First-principles data

B2 Nb1 Ti1 [Amm2] / r2SCAN meta-GGA / B0 244 GPa
Al1 Ni4 Zr5 [P4/m] / r2SCAN meta-GGA / B0 140 GPa
Nb [Im-3m] / r2SCAN meta-GGA / B0 176 GPa; vs experiment: bulk modulus = 171.62 GPa (298 K)
Co5 Ni1 [P-62m] / r2SCAN meta-GGA / B0 229 GPa